{"compound": "Ge(100)-(2×1), with one H on each dimer atom, after adsorbing 12.5 O per nm²", "system": "removal of one surface atom as GeO(g), 1.28 nm² cell", "method": "HSE06//r2SCAN+rVV10", "remark": "not checked against measurements; a rebuilt layer, which a real surface needn't reach; an upper bound", "lowest removal energy found among the sites, with any ligands supplied by the surface [eV]": 4.73}
{"compound": "Si(111)(2×2) + 2.6 Br/nm², adsorbed on the bare adatom–rest-atom surface", "system": "removal of one surface atom as SiBr4(g), surface unit cell of 1.53 nm²", "method": "RPBE//r2SCAN+rVV10", "remark": "not checked against measurements; an upper bound", "lowest removal energy found among the sites, with any ligands supplied by the surface [eV]": 3.97}
{"compound": "initially clean Ru(10-10) after adsorption of 1.1 I atoms per nm²", "system": "removal of one surface atom as Ru(g), surface unit cell of 0.92 nm²", "method": "RPBE//r2SCAN+rVV10", "remark": "not checked against measurements; an upper bound; its electronic state is in doubt; r2SCAN+rVV10's magnetism here may be an artefact", "lowest removal energy found among the sites, with any ligands supplied by the surface [eV]": 7.11}
{"compound": "initially bare 4H-SiC(11-20), after adsorbing 7.5 F per nm²", "system": "removal of one surface atom as CF4(g), 1.07 nm² cell", "method": "HSE06//r2SCAN+rVV10", "remark": "not checked against measurements; an upper bound", "lowest removal energy found among the sites, with any ligands supplied by the surface [eV]": 8.75}